Simulation summary

Q: What does HSE06 give for an interstitial O atom near the interface of a HfO$_2$ layer on Ge(001) (5.9 Å into the amorphous HfO2 from interface 1, the upper (001) face of Ge against HfO2, bonded to 3 Hf + 1 O at charge 0, bonded to 3 Hf at charge -2) (remark: one site in one model; one charge is only metastable; includes a wider rearrangement of the stack; the defect moves or rebonds away from this site; its depth differs with its charge; this method missed its lab check; includes rebonding)?
A: The ΔQ (0/-2) is 27.5 amu^½ Å.

Q: What does HSE06 give for N_O point defect close to the interface of amorphous HfO$_2$ on amorphous InGa$_3$Zn$_2$O$_8$ (0.6 Å deep in the a-InGa$_3$Zn$_2$O$_8$ layer measured from interface 1, bonded to 1 Ga, 1 Hf and 1 Zn) (remark: one site in one model; the glass itself may hold the carrier; includes a wider rearrangement of the stack; not converged with the cell's size; an unsure charge correction; this method missed its lab check; includes rebonding)?
A: The ΔQ (+5/+3) is 29.6 amu^½ Å.

Q: What does DD-r²SCAN give for a complex of a Si-on-Al substitution and a vacant N site (Si$_{\mathrm{Al}}$–Va$_{\mathrm{N}}$) in AlN (aluminum nitride) (net magnetization 1 μB (q = +1), 0 μB (q = 0))?
A: The ΔQ (+1/0) is 1.42 amu^½ Å and the largest atomic displacement between the +1 and 0 charge states is 0.12 angstrom.

Task: estimate the HISS result for a Rh-on-Ti substitution (Rh$_{\mathrm{Ti}}$) in rutile titania (net magnetization 1 μB (q = 0), 0 μB (q = -1)) (remark: depends on the cell's size).
Answer: ΔQ (0/-1) 1.14 amu^½ Å and largest atomic displacement between the 0 and -1 charge states 0.06 angstrom

Q: What does HSE06 give for a complex of a C-on-Si substitution and a Hf-on-Si substitution (C$_{\mathrm{Si}}$–Hf$_{\mathrm{Si}}$) in beta-silicon nitride (μ$_{tot}$(q = +1) = 1 μB, μ$_{tot}$(q = 0) = 0 μB, q = +1 in a metastable atomic configuration)?
A: The ΔQ (+1/0) is 2.27 amu^½ Å and the largest atomic displacement between the +1 and 0 charge states is 0.14 angstrom.

Task: estimate the DD-r²SCAN result for a Be-on-Ga substitution (Be$_{\mathrm{Ga}}$) in β-gallium(III) oxide (C2/m) (Ga site with 4 O ligands, mean bond length 1.84 Å, net spin moment 1 μB when the charge is 0 and 0 μB when it is -1).
Answer: ΔQ (0/-1) 2.96 amu^½ Å and largest atomic displacement between the 0 and -1 charge states 0.40 angstrom

Task: estimate the DD-r²SCAN result for a Mg-on-B substitution (Mg$_{\mathrm{B}}$) in h-boron nitride (P6$_3$/mmc) (net magnetization 2 μB (q = +1), 1 μB (q = 0)) (remark: it has rearranged away from the named sites).
Answer: ΔQ (+1/0) 1.31 amu^½ Å and largest atomic displacement between the +1 and 0 charge states 0.13 angstrom

Q: What does HSE06 give for a Mo-on-Al substitution (Mo$_{\mathrm{Al}}$) in alpha-aluminum oxide (R-3c) (net magnetization 2 μB (q = -1), 1 μB (q = -2))?
A: The ΔQ (-1/-2) is 1.53 amu^½ Å and the largest atomic displacement between the -1 and -2 charge states is 0.13 angstrom.